Simulation summary

| Compound | Case | Functional | Remark | non-dissociative adsorption energy (negative if bound) [eV] |
|---|---|---|---|---|
| OH-terminated amorphous SiO2 (4.1 OH nm⁻²) | tetrakis(dimethylamido)zirconium adsorbed on a full inhibitor layer of acetic acid (bound by AcOH + OH* → C2H3O2* + H2O; 3.4 per nm²), slab cell with a surface area of 1.45 nm² | rev-vdW-DF2//r2SCAN+rVV10 | not checked against measurements; one patch of a glass that a learned potential made; the slab has a lower form | -0.87 |
| bare (110) face of tungsten | Mo(CO)6 adsorbed on a full inhibitor layer of acetylacetone (enol) (bound by Hacac → C5H7O2* + ½ H2; 2.7 per nm²), less one molecule per cell,, slab cell with a surface area of 1.48 nm² | optB88-vdW//r2SCAN+rVV10 | not checked against measurements; the adsorbed molecule has taken so much charge that it has all but reacted | -4.48 |
| bare Ru(0001) | (ethylcyclopentadienyl)(pyrrolyl)ruthenium adsorbed on a full inhibitor layer of acetylacetone (enol) (bound by Hacac → C5H7O2* + ½ H2; 2.5 per nm²), 1.57 nm² cell | rev-vdW-DF2//r2SCAN+rVV10 | not checked against measurements | -0.83 |
| amorphous Si3N4 with 4.3 NH2 and 4.3 NH per nm², carrying the product of N-H* + Mo(NMe2)4 → N-Mo(NMe2)3* + HNMe2 | H2 adsorbed, slab cell with a surface area of 1.16 nm² | rev-vdW-DF2//r2SCAN+rVV10 | not checked against measurements; one patch of a glass that a learned potential made; the reference surface relaxed to a lower form; the slab has a lower form | -0.06 |